O interstitial near the interfaces of a Hf0.5Zr0.5O2/SiO2/Si(001) gate stack, 1.9 Å into the amorphous Hf0.5Zr0.5O2 from interface 2, the first interface of SiO2 with Hf0.5Zr0.5O2, bonded to 2 Hf + 1 O at charge 0, bonded to 2 Hf + 1 Zr at charge -2 | HSE06 (remark: one site in one model) | total spin magnetisation in charge state -2: 0.00 μ_B | shortest bond length of the O atom, to Hf, charge state -2: 2.052 angstrom | IAO partial charge on O (charge state -2): -0.80 e
near-interfacial V_O defect with one S atom added, a-HfO2 on a-In2O3, 5.4 Å into the amorphous HfO2 from interface 1 | HSE06 (remark: one site in one model; the defect moves or rebonds away from this site) | total spin magnetisation in charge state +5: 1 μ_B | shortest bond length of the S atom, to O, charge state +5: 1.505 angstrom | IAO partial charge on S (charge state +5): 1.31 e | Hirshfeld spin population of the most spin-polarized atom, S, charge state +5: 0.46 μ_B
near-interfacial O_i defect in an a-ZrO2/a-Al2O3 stack, 2.7 Å into the amorphous Al2O3 from interface 1, bonded to 1 Al + 1 O at charge +2, bonded to 2 Al + 1 Zr at charge -2 | HSE06 (remark: one site in one model; its depth differs with its charge) | total spin magnetisation in charge state -1: 1 μ_B | shortest bond length of the O atom, to Al, charge state -1: 1.971 angstrom | IAO partial charge on O (charge state -1): -0.48 e | Hirshfeld spin population of the most spin-polarized atom, O, charge state -1: 0.77 μ_B
an O vacancy with added N near the interface of monoclinic HfO2(001) on amorphous SiO2, 0.8 Å into the monoclinic HfO2 from interface 2 | HSE06 (remark: one site in one model) | total spin magnetisation in charge state 0: 1 μ_B | shortest bond length of the N atom, to Hf, charge state 0: 2.003 angstrom | IAO partial charge on N (charge state 0): -0.63 e | Hirshfeld spin population of the most spin-polarized atom, N, charge state 0: 0.75 μ_B